Compound & Space group & Functional & Result \\
\hline
MnRh2Al8 & Immm & r²SCAN & EFG Vzz (Mn) 1.81 ×10²¹ V/m²; η of the EFG at Mn 0.15; absolute value of eQV_zz/h at the manganese nucleus 14.4 MHz; frequency of the uppermost Mn NQR line 4.30 MHz; EFG Vzz (Rh) -5.18 ×10²¹ V/m²; η of the EFG at Rh 0.58 \\
HfTaCAs & P-6m2, No. 187 & r²SCAN & EFG Vzz (Hf) 0.62 ×10²¹ V/m²; η of the EFG at Hf 0.00; absolute value of eQV_zz/h at the hafnium nucleus 50.4 MHz; frequency of the uppermost Hf NQR line 10.8 MHz; EFG Vzz (Ta) -3.65 ×10²¹ V/m²; η of the EFG at Ta 0.00 \\
LaNi2SbAs & P4/nmm, No. 129 & r²SCAN & EFG Vzz (La) -2.16 ×10²¹ V/m²; η of the EFG at La 0.00; absolute value of eQV_zz/h at the lanthanum nucleus 10.7 MHz; frequency of the uppermost La NQR line 2.30 MHz; EFG Vzz (Sb) 3.71 ×10²¹ V/m²; η of the EFG at Sb 0.00 \\
Mg3Al & P63/mmc & r²SCAN & EFG Vzz (Mg) 0.18 ×10²¹ V/m²; η of the EFG at Mg 0.95; absolute value of eQV_zz/h at the magnesium nucleus 0.875 MHz; frequency of the uppermost Mg NQR line 0.233 MHz; EFG Vzz (Al) 0.02 ×10²¹ V/m² \\
BiGaTeO6 & P312, No. 149 & r²SCAN & EFG Vzz (Bi) -9.90 ×10²¹ V/m²; η of the EFG at Bi 0.00; absolute value of eQV_zz/h at the bismuth nucleus 101 MHz; frequency of the uppermost Bi NQR line 16.8 MHz; EFG Vzz (Ga) 2.15 ×10²¹ V/m²; η of the EFG at Ga 0.00 \\
C6H6N4O3Pb & P-1, No. 2 & r2SCAN+rVV10 & EFG Vzz (Pb) 9.88 ×10²¹ V/m²; η of the EFG at Pb 0.77 \\
MnRh2Te2Se2 & C2/m, No. 12 & r²SCAN & EFG Vzz (Mn) 3.75 ×10²¹ V/m²; η of the EFG at Mn 0.70; absolute value of eQV_zz/h at the manganese nucleus 29.9 MHz; frequency of the uppermost Mn NQR line 8.32 MHz; EFG Vzz (Rh) 2.69 ×10²¹ V/m²; η of the EFG at Rh 0.56 \\
LaPtGe2 & Cmcm & r²SCAN & EFG Vzz (La) 3.33 ×10²¹ V/m²; η of the EFG at La 0.04; absolute value of eQV_zz/h at the lanthanum nucleus 16.6 MHz; frequency of the uppermost La NQR line 3.55 MHz \\
K2ZrBr4Cl2 & C2/m, No. 12 & r2SCAN+rVV10 & EFG Vzz (Cl) 4.03 ×10²¹ V/m²; η of the EFG at Cl 0.24; absolute value of eQV_zz/h at the chlorine nucleus 7.96 MHz; frequency of the uppermost Cl NQR line 4.02 MHz \\
MnTa3S6 & P6322, No. 182 & r²SCAN & EFG Vzz (Mn) -2.97 ×10²¹ V/m²; η of the EFG at Mn 0.00; absolute value of eQV_zz/h at the manganese nucleus 23.7 MHz; frequency of the uppermost Mn NQR line 7.11 MHz; EFG Vzz (S) 2.79 ×10²¹ V/m²; η of the EFG at S 0.60 \\
Rb2KAgF6 & I4/m, No. 87 & r²SCAN & EFG Vzz (Rb) -3.86 ×10²¹ V/m²; η of the EFG at Rb 0.00; absolute value of eQV_zz/h at the rubidium nucleus 12.4 MHz; frequency of the uppermost Rb NQR line 6.22 MHz; EFG Vzz (K) 0.30 ×10²¹ V/m²; η of the EFG at K 0.01 \\
Y5Fe2Te2 & Cmcm, No. 63 & r2SCAN+rVV10 & EFG Vzz (Te) 4.57 ×10²¹ V/m²; η of the EFG at Te 0.15 \\